Co2AlGa3 (Pn-3m) | HSE06 | calculated bandgap: 0.0 eV
Pd4NiIn5 (110) surface (P4/mmm), 9.1 Å slab | v2-sregTM | calculated bandgap: 0.0 eV
Zr6RuTe2 (P-62m) | rSCAN | calculated bandgap: 0.0 eV
BaMgAu (P4/nmm) | PBEsol | calculated bandgap: 0.0 eV
Mg2Hg2SeTe3 (Pm) | DD-PBE0 | calculated bandgap: 1.2 eV
CoCu2 (P2/m), (001) surface, 6.2 Å film | HSE06 | calculated bandgap: 0.0 eV
BaScAs (101) surface (P4/nmm), 15.9 Å slab | HSE06 | calculated bandgap: 0.0 eV
VMoN (P4/nmm), (100) surface, 5.8 Å film | vdW-DF2 | calculated bandgap: 0.0 eV
ordered Ga0.8Al0.2As0.8Sb0.2 (11-20) surface (R3m), 6.1 Å slab | HSE06 | calculated bandgap: 0.8 eV
CaNbB4 (11-20) surface (P6/mmm), 7.7 Å slab | HSE12s | calculated bandgap: 0.0 eV
CuAu-type NbIr (101) surface, 9.1 Å slab | HSE06 | calculated bandgap: 0.0 eV; vs observed: bulk NbIr (phase not stated): band gap = 0 eV (a metal, no gap)
BeZnTe2 (Pna21) | PBEsol | calculated bandgap: 1.9 eV